Within SevenNet-0 (machine-learned potential), Ta2MoWCo8 (space group P-4m2) is found to have an energy of formation of -0.20 eV per atom.
Sc2GeSe4 (space group Fd-3m) was studied in DFT-LDA, where its energy of formation equals -1.30 eV per atom.
Ti4ZrC4 (space group I4/m) was studied in DFT (r2SCAN), where its energy of formation equals -0.98 eV per atom.
Sn2PbCdSe4 (space group Cmmm) was studied in DFT (PBEsol), where its energy of formation equals -0.46 eV per atom.
Within DFT (PBEsol), Sc3BN4 (space group P-6m2) is found to have an energy of formation of -1.10 eV per atom.
Mo4GeC2P (space group P-6m2) was studied in DFT (PBEsol), where its energy of formation equals -0.22 eV per atom.
MgPb3S4 (space group R-3m) was studied in DFT (r2SCAN), where its energy of formation equals -0.87 eV per atom.
Within SCAN, MgCd3Se2Te2 (space group Cmmm) (remark: doubtful: it includes the strain energy of another functional's geometry) is found to have an energy of formation of -0.57 eV per atom.